DFT results

Compound & Space group & System & Theory & Defect formation energy [eV] \\
\hline
InK$_{2}$O$_{4}$Tl & P2/m & $\mathrm{V_{Tl}}^{×}$ defect, 32-site supercell, all Δμ = 0 relative to the elemental phases & MACE-MPA-0 (machine-learned potential) & 4.90 \\